{"formula": "KCrP2S7", "sg": "C2", "case": "at 300 K", "xc": "r2SCAN meta-GGA", "cubic anharmonicity of the forces at classical thermal amplitudes as a percentage of the harmonic term": 17, "4ph percentage of the scattering rate of heat-carrying modes": 25, "wave-like tunneling share of κ_L in percent": 25}